orthorhombic CoP3O9 in Pccn, orthorhombic was studied in r2SCAN+U shifted to the HSE06 gap, where its onset of direct absorption at 1 per μm equals 3.30 eV, its theoretical onset above band gap equals 0.02 eV, its onset of direct absorption at 10 per μm equals 3.37 eV, its direct absorption at 589 nm equals 0.00 per μm and its efficiency of an ideal solar cell 0.5 μm thick by direct absorption equals 2.3 %.
Within r2SCAN+rVV10 shifted to the HSE06 gap, C9H17NO3 in P-1 is found to have an onset of direct absorption at 1 per μm of 6.26 eV, a theoretical onset above band gap of 0.03 eV, an onset of direct absorption at 10 per μm of 6.74 eV, a direct absorption at 589 nm of 0.00 per μm and an efficiency of an ideal solar cell 0.5 μm thick by direct absorption of 0.0 %.
Within r2SCAN shifted to the HSE06 gap, orthorhombic Li2ScCl5 in Cmcm, orthorhombic is found to have an onset of direct absorption at 1 per μm of 5.21 eV, a theoretical onset above band gap of 0.36 eV, an onset of direct absorption at 10 per μm of 5.46 eV, a direct absorption at 589 nm of 0.00 per μm and an efficiency of an ideal solar cell 0.5 μm thick by direct absorption of 0.0 %.
Within r2SCAN shifted to the HSE06 gap+SOC, monoclinic KPb2Cl5 in P21/c, monoclinic is found to have an onset of direct absorption at 1 per μm of 4.03 eV, a theoretical onset above band gap of 0.10 eV, an onset of direct absorption at 10 per μm of 4.20 eV, a direct absorption at 589 nm of 0.00 per μm and an efficiency of an ideal solar cell 0.5 μm thick by direct absorption of 0.0 %.
monoclinic C10H4Br4N2 in Cc, monoclinic was studied in r2SCAN+rVV10 shifted to the HSE06 gap, where its onset of direct absorption at 1 per μm equals 4.25 eV, its theoretical onset above band gap equals 0.07 eV, its onset of direct absorption at 10 per μm equals 4.27 eV, its direct absorption at 589 nm equals 0.00 per μm and its efficiency of an ideal solar cell 0.5 μm thick by direct absorption equals 0.0 %.
Within r2SCAN+rVV10 shifted to the HSE06 gap, Rb2SnBrCl5 in I4mm is found to have an onset of direct absorption at 1 per μm of 3.75 eV, a theoretical onset above band gap of 0.45 eV, an onset of direct absorption at 10 per μm of 4.61 eV, a direct absorption at 589 nm of 0.00 per μm and an efficiency of an ideal solar cell 0.5 μm thick by direct absorption of 0.7 %.
monoclinic CaCrP4O12 in C2/c, monoclinic was studied in r2SCAN+U shifted to the HSE06 gap, where its onset of direct absorption at 1 per μm equals 4.07 eV, its theoretical onset above band gap equals 0.04 eV, its onset of direct absorption at 10 per μm equals 8.29 eV, its direct absorption at 589 nm equals 0.00 per μm and its efficiency of an ideal solar cell 0.5 μm thick by direct absorption equals 0.0 %.
Within r2SCAN+U shifted to the HSE06 gap, rhombohedral CaNiF6 in R-3, rhombohedral is found to have an onset of direct absorption at 1 per μm of 4.53 eV, a theoretical onset above band gap of 0.12 eV, an onset of direct absorption at 10 per μm of 4.74 eV, a direct absorption at 589 nm of 0.00 per μm and an efficiency of an ideal solar cell 0.5 μm thick by direct absorption of 0.0 %.
Within r2SCAN shifted to the HSE06 gap, tetragonal KTl2CeOF5 in I4mm, tetragonal is found to have an onset of direct absorption at 1 per μm of 4.90 eV, a theoretical onset above band gap of 0.43 eV, an onset of direct absorption at 10 per μm of 5.55 eV, a direct absorption at 589 nm of 0.00 per μm and an efficiency of an ideal solar cell 0.5 μm thick by direct absorption of 0.0 %.
monoclinic Tl2GdP2S7 in C2/m, monoclinic was studied in r2SCAN+rVV10 shifted to the HSE06 gap, where its onset of direct absorption at 1 per μm equals 3.35 eV, its theoretical onset above band gap equals 0.36 eV, its onset of direct absorption at 10 per μm equals 3.92 eV, its direct absorption at 589 nm equals 0.00 per μm and its efficiency of an ideal solar cell 0.5 μm thick by direct absorption equals 2.3 %.
Within r2SCAN+U shifted to the HSE06 gap, CsSrVF6 in Imma is found to have an onset of direct absorption at 1 per μm of 6.31 eV, a theoretical onset above band gap of 2.47 eV, an onset of direct absorption at 10 per μm of 7.42 eV, a direct absorption at 589 nm of 0.00 per μm and an efficiency of an ideal solar cell 0.5 μm thick by direct absorption of 0.0 %.
monoclinic C12H12CuN2O6 in Cc, monoclinic was studied in r2SCAN+rVV10 shifted to the HSE06 gap, where its onset of direct absorption at 1 per μm equals 4.89 eV, its theoretical onset above band gap equals 0.77 eV, its onset of direct absorption at 10 per μm equals 6.03 eV, its direct absorption at 589 nm equals 0.00 per μm and its efficiency of an ideal solar cell 0.5 μm thick by direct absorption equals 0.0 %.
Within r2SCAN+rVV10 shifted to the HSE06 gap, rhombohedral BaSrSeS in R3m, rhombohedral is found to have an onset of direct absorption at 1 per μm of 3.38 eV, a theoretical onset above band gap of 0.40 eV, an onset of direct absorption at 10 per μm of 3.56 eV, a direct absorption at 589 nm of 0.00 per μm and an efficiency of an ideal solar cell 0.5 μm thick by direct absorption of 1.6 %.
Within r2SCAN shifted to the HSE06 gap, cotunnite-type PbF2 is found to have an onset of direct absorption at 1 per μm of 5.90 eV, a theoretical onset above band gap of 0.33 eV, an onset of direct absorption at 10 per μm of 5.99 eV, a direct absorption at 589 nm of 0.00 per μm and an efficiency of an ideal solar cell 0.5 μm thick by direct absorption of 0.0 %.
Within r2SCAN shifted to the HSE06 gap, rhombohedral Li3CeS3 in R-3, rhombohedral is found to have an onset of direct absorption at 1 per μm of 3.48 eV, a theoretical onset above band gap of 0.04 eV, an onset of direct absorption at 10 per μm of 5.88 eV, a direct absorption at 589 nm of 0.00 per μm and an efficiency of an ideal solar cell 0.5 μm thick by direct absorption of 0.8 %.
monoclinic C9H11N3O4 in P21, monoclinic was studied in r2SCAN+rVV10 shifted to the HSE06 gap, where its onset of direct absorption at 1 per μm equals 3.25 eV, its theoretical onset above band gap equals 0.38 eV, its onset of direct absorption at 10 per μm equals 4.08 eV, its direct absorption at 589 nm equals 0.00 per μm and its efficiency of an ideal solar cell 0.5 μm thick by direct absorption equals 1.0 %.
Within r2SCAN shifted to the HSE06 gap, BaSrSiO4 in P21/m is found to have an onset of direct absorption at 1 per μm of 6.62 eV, a theoretical onset above band gap of 0.30 eV, an onset of direct absorption at 10 per μm of 7.25 eV, a direct absorption at 589 nm of 0.00 per μm and an efficiency of an ideal solar cell 0.5 μm thick by direct absorption of 0.0 %.
Hf2(PO4)2(SO4) in Cc was studied in r2SCAN shifted to the HSE06 gap, where its onset of direct absorption at 1 per μm equals 6.96 eV, its theoretical onset above band gap equals 0.06 eV, its onset of direct absorption at 10 per μm equals 7.20 eV, its direct absorption at 589 nm equals 0.00 per μm and its efficiency of an ideal solar cell 0.5 μm thick by direct absorption equals 0.0 %.
Within r2SCAN shifted to the HSE06 gap, orthorhombic CsCaZrF7 in Cmcm, orthorhombic is found to have an onset of direct absorption at 1 per μm of 8.93 eV, a theoretical onset above band gap of 0.52 eV, an onset of direct absorption at 10 per μm of 9.26 eV, a direct absorption at 589 nm of 0.00 per μm and an efficiency of an ideal solar cell 0.5 μm thick by direct absorption of 0.0 %.
triclinic C13H15NO2 in P-1, triclinic was studied in r2SCAN+rVV10 shifted to the HSE06 gap, where its onset of direct absorption at 1 per μm equals 4.06 eV, its theoretical onset above band gap equals 0.02 eV, its onset of direct absorption at 10 per μm equals 4.10 eV, its direct absorption at 589 nm equals 0.00 per μm and its efficiency of an ideal solar cell 0.5 μm thick by direct absorption equals 0.0 %.
triclinic FeCrF5 in P-1, triclinic was studied in r2SCAN+U shifted to the HSE06 gap, where its onset of direct absorption at 1 per μm equals 3.86 eV, its theoretical onset above band gap equals 0.51 eV, its onset of direct absorption at 10 per μm equals 5.77 eV, its direct absorption at 589 nm equals 0.00 per μm and its efficiency of an ideal solar cell 0.5 μm thick by direct absorption equals 0.5 %.
CaReF6 in R-3 was studied in r2SCAN shifted to the HSE06 gap, where its onset of direct absorption at 1 per μm equals 4.28 eV, its theoretical onset above band gap equals 0.03 eV, its onset of direct absorption at 10 per μm equals 8.28 eV, its direct absorption at 589 nm equals 0.00 per μm and its efficiency of an ideal solar cell 0.5 μm thick by direct absorption equals 0.0 %.
Within r2SCAN+rVV10 shifted to the HSE06 gap, C13H15N5O2S in P-1 is found to have an onset of direct absorption at 1 per μm of 3.89 eV, a theoretical onset above band gap of 0.00 eV, an onset of direct absorption at 10 per μm of 4.17 eV, a direct absorption at 589 nm of 0.00 per μm and an efficiency of an ideal solar cell 0.5 μm thick by direct absorption of 0.1 %.
Within r2SCAN shifted to the HSE06 gap, monoclinic Ba4O3F2 in C2/m, monoclinic is found to have an onset of direct absorption at 1 per μm of 4.53 eV, a theoretical onset above band gap of 0.33 eV, an onset of direct absorption at 10 per μm of 5.07 eV, a direct absorption at 589 nm of 0.00 per μm and an efficiency of an ideal solar cell 0.5 μm thick by direct absorption of 0.0 %.
Within r2SCAN shifted to the HSE06 gap, monoclinic V2O3(SO4)2 in P21/c, monoclinic is found to have an onset of direct absorption at 1 per μm of 3.84 eV, a theoretical onset above band gap of 0.03 eV, an onset of direct absorption at 10 per μm of 3.98 eV, a direct absorption at 589 nm of 0.00 per μm and an efficiency of an ideal solar cell 0.5 μm thick by direct absorption of 0.2 %.
Within r2SCAN shifted to the HSE06 gap, orthorhombic KLuMo2O8 in Pbcn, orthorhombic is found to have an onset of direct absorption at 1 per μm of 5.17 eV, a theoretical onset above band gap of 0.19 eV, an onset of direct absorption at 10 per μm of 5.43 eV, a direct absorption at 589 nm of 0.00 per μm and an efficiency of an ideal solar cell 0.5 μm thick by direct absorption of 0.0 %.
monoclinic Al2S2IBr in Cm, monoclinic was studied in r2SCAN+rVV10 shifted to the HSE06 gap, where its onset of direct absorption at 1 per μm equals 4.33 eV, its theoretical onset above band gap equals 1.58 eV, its onset of direct absorption at 10 per μm equals 5.37 eV, its direct absorption at 589 nm equals 0.00 per μm and its efficiency of an ideal solar cell 0.5 μm thick by direct absorption equals 0.7 %.
Within r2SCAN+U shifted to the HSE06 gap, monoclinic Na4FeSbO6 in C2, monoclinic is found to have an onset of direct absorption at 1 per μm of 3.94 eV, a theoretical onset above band gap of 0.23 eV, an onset of direct absorption at 10 per μm of 4.68 eV, a direct absorption at 589 nm of 0.00 per μm and an efficiency of an ideal solar cell 0.5 μm thick by direct absorption of 0.1 %.
Within r2SCAN+rVV10 shifted to the HSE06 gap, monoclinic PbGaBrCl4 in C2/m, monoclinic is found to have an onset of direct absorption at 1 per μm of 4.47 eV, a theoretical onset above band gap of 0.04 eV, an onset of direct absorption at 10 per μm of 4.89 eV, a direct absorption at 589 nm of 0.00 per μm and an efficiency of an ideal solar cell 0.5 μm thick by direct absorption of 0.0 %.
Within r2SCAN shifted to the HSE06 gap, hexagonal Gd(BF4)3 in P63/m, hexagonal is found to have an onset of direct absorption at 1 per μm of 9.00 eV, a theoretical onset above band gap of 0.06 eV, an onset of direct absorption at 10 per μm of 12.12 eV, a direct absorption at 589 nm of 0.00 per μm and an efficiency of an ideal solar cell 0.5 μm thick by direct absorption of 0.0 %.
BaSrPb2Br8 in Pmmm was studied in r2SCAN shifted to the HSE06 gap+SOC, where its onset of direct absorption at 1 per μm equals 3.20 eV, its theoretical onset above band gap equals 0.12 eV, its onset of direct absorption at 10 per μm equals 3.72 eV, its direct absorption at 589 nm equals 0.00 per μm and its efficiency of an ideal solar cell 0.5 μm thick by direct absorption equals 2.9 %.
monoclinic Rb2Li2ThS4 in C2/m, monoclinic was studied in r2SCAN+rVV10 shifted to the HSE06 gap, where its onset of direct absorption at 1 per μm equals 3.82 eV, its theoretical onset above band gap equals 0.39 eV, its onset of direct absorption at 10 per μm equals 4.20 eV, its direct absorption at 589 nm equals 0.00 per μm and its efficiency of an ideal solar cell 0.5 μm thick by direct absorption equals 0.4 %.